{"formula": "LiIn3As2S2", "sg": "P-4m2", "case": "start: HSE06", "xc": "G0W0@HSE06 with spin-orbit coupling", "computed bandgap energy [eV]": 1.43}
{"formula": "Ba16Mn7SnO32", "sg": "C2/m", "xc": "r²SCAN+U", "computed bandgap energy [eV]": 1.11}
{"formula": "Sr4Zr3TiO12", "sg": "I4mm", "xc": "r²SCAN+rVV10", "computed bandgap energy [eV]": 3.32}
{"formula": "Sr16Hg16Cd32O", "sg": "C2/m", "case": "NM calculation", "xc": "DFT (r2SCAN)", "computed bandgap energy [eV]": 0.00}
{"formula": "Zn2OSe", "sg": "I-42d", "xc": "r²SCANh", "computed bandgap energy [eV]": 1.81}
{"formula": "Fe3Sb2O4Br4", "sg": "Cmce", "xc": "hybrid DFT (HSE06)", "computed bandgap energy [eV]": 2.69}
{"formula": "Nb4ReAl3", "sg": "I4/mcm", "xc": "DFT (r2SCAN)", "computed bandgap energy [eV]": 0.00}
{"formula": "NdAlGe2O7", "sg": "P2_1/c", "xc": "hybrid DFT (HSE06)", "remark": "4f levels left out", "computed bandgap energy [eV]": 5.40}
{"formula": "RaAlF5", "sg": "P2_12_12_1", "xc": "hybrid DFT (HSE06)", "computed bandgap energy [eV]": 9.43}
{"formula": "CdZn2S3", "sg": "Cmc2_1", "xc": "hybrid DFT (HSE06)", "computed bandgap energy [eV]": 2.95}
{"formula": "CsRb2SiF7", "sg": "P4/mbm", "xc": "hybrid DFT (HSE06)", "computed bandgap energy [eV]": 7.80}
{"formula": "CsBaI3", "sg": "Cmcm", "xc": "r²SCAN+rVV10", "computed bandgap energy [eV]": 3.99}
{"formula": "Ag8Ga8Te7SeS8", "sg": "P1", "xc": "HSEsol", "computed bandgap energy [eV]": 1.56}
{"formula": "Zr3SiO8", "sg": "I-42m", "xc": "PBE0", "computed bandgap energy [eV]": 6.47}
{"formula": "La2(CN2)NCl", "sg": "Cmmm", "xc": "hybrid DFT (HSE06)", "computed bandgap energy [eV]": 2.74}
{"formula": "half-Heusler ZrIrAs", "xc": "DD-r²SCANH with spin-orbit coupling", "computed bandgap energy [eV]": 0.75}